| formula | space group | case | theory | cell volume per atom [Å^3/atom] |
|---|---|---|---|---|
| NbPd2 | Immm, No. 71 | at 4 GPa | PBEsol | 15.0 |